Calculated properties

stannous bromide (Pnma) | rSCAN (remark: doubtful) | orientationally averaged effective hole mass (harmonic average): 0.833 mₑ
KH2PO3S (Cm) | vdW-DF | calculated minimum vertical band gap: 4.538 eV
Pb13Sn2Si (P3m1) | r2SCAN | crystal density: 7.765 g/cm3 | average nearest-neighbor distance ⟨dNN⟩: 2.920 angstrom | cell length a: 4.804 angstrom | c-axis lattice parameter: 31.66 angstrom | average Pb-site bond length (4 nearest neighbors): 2.966 angstrom
Cu4CaBaO6 (P21/m) | r2SCAN | E_form: -1.48 eV/atom
HfCuLa3S7 (P63) | PET-OMat-S (machine-learned potential) (remark: doubtful: it relaxed to a cell whose proportions differ from the given one's by over 8%) | second-order elastic constant C44: 16.72 GPa | ν_VRH: 0.356 | speed of sound (longitudinal, polycrystalline): 3.828 km s⁻¹ | speed of sound (shear waves, polycrystal): 1.808 km s⁻¹ | elastic Debye temperature θD: 209.8 K
As2SSe2 (R-3m) | r2SCAN+D3(BJ) | cell length a: 3.710 angstrom | c-axis lattice parameter: 27.64 angstrom | crystal density: 5.139 g/cm3 | average nearest-neighbor distance ⟨dNN⟩: 2.618 angstrom | shortest bond length from As to its first coordination sphere: 2.599 angstrom | maximum first-shell bond length around arsenic: 2.692 angstrom
AlBiO3 (R3m) | r2SCAN | E_form: -2.31 eV/atom
C6H13ClN2 (Cmc21), pressurized to 3 GPa | r2SCAN+D3(BJ) (remark: without LO-TO splitting) | ω_max(Γ): 3211 cm⁻¹
ScInGaAlAs4 (Pm), at 0.5 GPa | PBEsol | orientationally averaged effective hole mass (harmonic average): 0.135 mₑ
Ba2Zn2GeSn (P-6m2) | SevenNet-l3i5 (machine-learned potential) | E_form: -0.52 eV/atom
Mo2NbTa3 (I4/mmm), I4/mmm configuration, 56% heteroatomic pairs | WC (remark: doubtful: it includes the strain energy of another functional's geometry) | E_form: -0.12 eV/atom
Ga2MnBa2O6 (R-3m) | HSE06 | largest atomic spin magnetic moment: 3.083 μB
Hg2Cd3Se4Te (Imm2) | SevenNet-l3i5+D3(BJ) (machine-learned potential) | bulk elastic modulus: 45 GPa
C10H4Cl2N4S4 (P21/c) | LDA | effective mass of electrons: 1.44 mₑ
MgCdSeTe (R3m) | PBEsol+D3(BJ) | effective mass of electrons: 0.13 mₑ
C6Br3I3 (C2/c) | r2SCAN+D3(BJ) | orientationally averaged effective hole mass (harmonic average): 1.164 mₑ
SnZrPb2O6 (Pm) | LDA (remark: doubtful: it includes the strain energy of another functional's geometry) | E_form: -2.13 eV/atom
Fe3CoN4 (P-43m) | PBEsol+SOC | calculated Eg: 0.00 eV
Zr2SOH2Br2 (Pm) | MACE-MPA-0+D3(BJ) (machine-learned potential) | E_form: -1.60 eV/atom
Pd9Ni2Se (P4/mmm), on the lattice of Pd9Ni2Te | PBEsol | calculated Eg: 0.00 eV
bismuth orthoniobate (Cmc21), +1% [010] uniaxial strain | PET-OMat-S (machine-learned potential) | total energy per atom referenced to zero strain: 0.324 meV/atom | stress along the uniaxial loading direction (positive for tension): 0.734 GPa
InAlPAs (P3m1) | optB88-vdW | speed of sound (shear waves, polycrystal): 2.847 km s⁻¹ | elastic Debye temperature θD: 322.7 K
Ge3SeTe2 (I4/mmm) | revTPSS | E_form: -0.13 eV/atom
Pb3SnIn2Fe6 (Imm2), pressurized to 9 GPa | r2SCAN (remark: not the ground state) | V/N: 17.7 Å³ per atom